First-principles data

ZrSnSTe₂Se, atomically thin sheet by SevenNet-l3i5 (machine-learned potential) → E_mix (reference: ZrSnSSe₃ and ZrSnSTe₃ sheets of the same type) 17.87 meV per atom